HoYRu2B4 (Pmn21) by a learned potential, harmonic, on a structure that the potential relaxed and DFT didn't → wavenumber of the lowest-lying q = 0 optical phonon computed with an ML potential (negative for an unstable mode) 107 cm^-1, highest Γ-point phonon frequency without LO-TO splitting (machine-learning potential) 780 cm^-1, phonon ω_min over cell-doubling q (ML potential, < 0 if imaginary) 86 cm^-1, largest imaginary phonon frequency from a machine-learning potential (given as negative, 0 if none) 0 cm^-1, phonon ω_max (MLIP) 780 cm^-1, ⟨ω_ph⟩ (ML potential) 347 cm^-1
Mo4Mn2Si5 (Ibam) by a learned potential, harmonic, on a structure that the potential relaxed and DFT didn't → wavenumber of the lowest-lying q = 0 optical phonon computed with an ML potential (negative for an unstable mode) 120 cm^-1, highest Γ-point phonon frequency without LO-TO splitting (machine-learning potential) 486 cm^-1, phonon ω_min over cell-doubling q (ML potential, < 0 if imaginary) 72 cm^-1, largest imaginary phonon frequency from a machine-learning potential (given as negative, 0 if none) 0 cm^-1, phonon ω_max (MLIP) 489 cm^-1, ⟨ω_ph⟩ (ML potential) 258 cm^-1
K3LiIn4Se8 (C2) by a learned potential, harmonic, on a structure that the potential relaxed and DFT didn't → wavenumber of the lowest-lying q = 0 optical phonon computed with an ML potential (negative for an unstable mode) -73 cm^-1, highest Γ-point phonon frequency without LO-TO splitting (machine-learning potential) 279 cm^-1, phonon ω_min over cell-doubling q (ML potential, < 0 if imaginary) -64 cm^-1, largest imaginary phonon frequency from a machine-learning potential (given as negative, 0 if none) -73 cm^-1, phonon ω_max (MLIP) 297 cm^-1
HfTa2W2B12 (R-3m) by a learned potential, harmonic, on a structure that the potential relaxed and DFT didn't → wavenumber of the lowest-lying q = 0 optical phonon computed with an ML potential (negative for an unstable mode) 150 cm^-1, highest Γ-point phonon frequency without LO-TO splitting (machine-learning potential) 916 cm^-1, phonon ω_min over cell-doubling q (ML potential, < 0 if imaginary) 99 cm^-1, largest imaginary phonon frequency from a machine-learning potential (given as negative, 0 if none) 0 cm^-1, phonon ω_max (MLIP) 926 cm^-1, ⟨ω_ph⟩ (ML potential) 507 cm^-1
TaOsP (F-43m) by a learned potential, harmonic, on a structure that the potential relaxed and DFT didn't → wavenumber of the lowest-lying q = 0 optical phonon computed with an ML potential (negative for an unstable mode) 76 cm^-1, highest Γ-point phonon frequency without LO-TO splitting (machine-learning potential) 321 cm^-1, phonon ω_min over cell-doubling q (ML potential, < 0 if imaginary) -73 cm^-1, largest imaginary phonon frequency from a machine-learning potential (given as negative, 0 if none) -90 cm^-1, phonon ω_max (MLIP) 325 cm^-1